GGA-PBEsol run on trigonal Ti₂W₃CN₄ in P3m1, neutral tungsten on the titanium site (W(Ti)) (site 1 of 2), 40 atoms per supercell finished: mean radial shift ⟨Δr⟩ of the defect's first neighbours (negative if inward) = -0.005 Å, largest atomic shift in the host crystal = 0.032 Å